Calculated properties

1. reaction Rh(acac)(CO)2(g) + 1/2 BH3(g) → Rh(s) + 1/2 BH2OC(CH3)(CHC(CH3)(O))(g) + 2 CHCOH(g) + 1/2 CO2(g), acac: acetylacetonate: CCSD(T) with measured sublimation enthalpies ΔH(298 K) of reaction 3.81 eV
2. reaction Ru(tmm)(CO)3(g) + 11 O3(g) → Ru(s) + 4 CO2(g) + 3 CO(g) + 11 O2(g) + 3 H2O(g), tmm: trimethylenemethane: ωB97M-V with measured sublimation enthalpies (remark: this method missed its lab check) ΔH(298 K) of reaction -44.05 eV
3. reaction Ir(acac)3(g) + 5/8 chd(g) → Ir(s) + 9/8 C6H6(g) + 29/8 CH3CHO(g) + 19/8 CH2CO(g), acac: acetylacetonate, chd: 1,3-cyclohexadiene: ωB97M(2) with measured sublimation enthalpies (remark: the same calculation in ωB97M-V missed its lab check) ΔH(298 K) of reaction 4.40 eV
4. deposition of solid Mo from MoI4 vapor with release of 2 I2(g): ωB97M-V with measured sublimation enthalpies (remark: this method missed its lab check) ΔH(298 K) of reaction 0.02 eV